## Ag2PbMgS4 (I-4)
r²SCAN+rVV10 results
V/N: 24.3 Å³ per atom

## YRh2Si (P63/mmc)
r2SCAN results
magnetic moment: 0.00 μB per atom

## Ni3SiTe5 (P31m)
LDA results
magnetic moment: 0.00 μB per atom

## (001)-oriented GeV2O4 surface (Fd-3m), slab: large
learned potential, on a structure that it relaxed and DFT didn't results
ΔE_H* (MLFF energy and relaxation, not DFT-relaxed): -0.48 eV

## Ba8AcZn3Ta6O27 (P-31m)
r2SCAN results
formation enthalpy: -3.10 eV per atom

## K3WAsSe3 (Pnma), neutral V_Se defect, Se-rich
r2SCAN results
ΔE_f: 3.23 eV

## (001)-oriented CuNiO2 surface (I41/amd)
r²SCAN+U results
γ_surf: 0.64 J/m²

## Li31GdPO8Cl15 (P1)
a learned potential, on a structure that the potential relaxed and DFT didn't results
volume after relaxation with a machine-learning interatomic potential instead of DFT: 13.56 Å³ per atom
E_f (MLIP energy and geometry, not DFT-relaxed): -2.045 eV per atom
MLIP energy above competing phases (MLIP-relaxed structure, no DFT relaxation): 58 meV per atom

## La2RhCu2 (Cmcm)
r2SCAN results
V/N: 22.0 Å³ per atom

## Ti3Al (I4/mmm), (100) surface
r2SCAN results
γ_surf: 1.96 J/m²

## Ti4Ta3GaAlC6 (P2/m), (115) surface
r2SCAN results
γ_surf: 1.60 J/m²

## (11-20)-oriented Cu3ZnAl2 surface (P-3m1), slab: large
the study of adsorption in BEEF-vdW (on RPBE's structures) results
standard deviation of the hydrogen adsorption energy over the BEEF-vdW ensemble: 0.07 eV
standard deviation σ_BEEF of the binding energy of adsorbed CO: 0.09 eV
σ_BEEF-vdW(ΔE_ads(H) − ΔE_ads(CO)): 0.05 eV

## Co4SnS8 (F-43m)
r2SCAN results
mass density: 4.39 g/cm3
signed distance to the hull of all other phases (positive above): 48 meV per atom
E_coh per atom: 3.99 eV per atom

## Fe6AlSi (Fm-3m)
r2SCAN results
shear modulus: 71 GPa
Young modulus: 186 GPa

## TiRe24Ga4 (I-43m), face: (1 0 0)
r2SCAN results
area-averaged γ of the equilibrium crystal shape (ECS): 2.73 J/m²
proportion of the equilibrium particle surface occupied by the dominant facet type: 54 %
flatness of the minimum-surface-energy crystal shape: 1
elongation ratio of the Wulff shape: 1
Wadell sphericity of the Wulff polyhedron: 0.94
formation energy at a particle size of 5 nm: 0.292 eV per atom

## (0001)-oriented Ba2YCu2Si2 surface (R-3m)
r²SCAN+rVV10 results
electron work function: 2.98 eV